First-principles data

Compound  Case  Method  Remark  Total cross section for ionization by electron impact at 8 eV [Å²]  Total cross section for ionization by electron impact at 10 eV [Å²]  Total cross section for ionization by electron impact at 12 eV [Å²]  Total cross section for ionization by electron impact at 15 eV [Å²]  Total cross section for ionization by electron impact at 20 eV [Å²]  Total cross section for ionization by electron impact at 30 eV [Å²]
gaseous VCpF  name: (cyclopentadienyl)fluorovanadium  binary-encounter-Bethe (BEB) theory on Hartree-Fock orbitals with an ωB97M-V threshold  not checked against measurements  0.0289  0.262  0.989  2.08  4.85  9.25
gaseous GaMe(OAc)  name: (acetato)(methyl)gallium  binary-encounter-Bethe (BEB) theory on G0W0 levels//ωB97X-D3(BJ)  not checked against measurements  0.0351  0.295  0.704  1.84  4.74  9.10
gaseous GeH  name: germylidyne radical  binary-encounter-Bethe (BEB) theory on G0W0 levels//ωB97X-D3(BJ)  not checked against measurements  0.0654  0.514  1.23  2.18  3.40  4.65
gaseous BMe(NEt2)  name: (diethylamido)(methyl)boron  binary-encounter-Bethe (BEB) theory on G0W0 levels//ωB97X-D3(BJ)  not checked against measurements  0.149  0.548  1.09  2.81  7.17  13.5
gaseous Hf(OtBu)3  name: tris(tert-butoxo)hafnium  binary-encounter-Bethe (BEB) theory on G0W0 levels//ωB97X-D3(BJ)  not checked against measurements  0.586  1.11  2.50  6.81  17.0  31.4
gaseous Rh(Me-amd)2  name: bis(N,N'-dimethylacetamidinato)rhodium  binary-encounter-Bethe (BEB) theory on G0W0 levels//ωB97X-D3(BJ)  not checked against measurements  0.677  2.56  4.88  9.14  17.9  30.0
gaseous VH(NHMe)3  name: hydridotris(methylamido)vanadium  binary-encounter-Bethe (BEB) theory on G0W0 levels//ωB97X-D3(BJ)  not checked against measurements  0.0152  0.567  1.75  4.08  8.94  15.7
gaseous Co(acac)(CO)  name: (acetylacetonato)(carbonyl)cobalt  binary-encounter-Bethe (BEB) theory on Hartree-Fock orbitals with an ωB97M-V threshold  not checked against measurements  0.0112  0.268  0.756  1.78  4.91  10.7
gaseous Mo(acac)2  name: bis(acetylacetonato)molybdenum  binary-encounter-Bethe (BEB) theory on G0W0 levels//ωB97X-D3(BJ)  not checked against measurements  0.439  1.71  3.55  7.19  15.3  27.0
gaseous TaCl2Br  name: bromodichlorotantalum  binary-encounter-Bethe (BEB) theory on G0W0 levels//ωB97X-D3(BJ)  not checked against measurements; a ground state's spin is unsure  0.0526  0.405  1.00  3.41  7.55  12.5
gaseous RuCp(SiH3)(CO)  name: carbonyl(cyclopentadienyl)(silyl)ruthenium  binary-encounter-Bethe (BEB) theory on G0W0 levels//ωB97X-D3(BJ)  not checked against measurements  0.00889  0.944  2.52  5.55  11.3  19.2
gaseous Fe(CO)4  name: tetracarbonyliron  binary-encounter-Bethe (BEB) theory on G0W0 levels//ωB97X-D3(BJ)  not checked against measurements; a ground state's spin is unsure  0.000542  0.425  0.957  1.68  4.20  9.02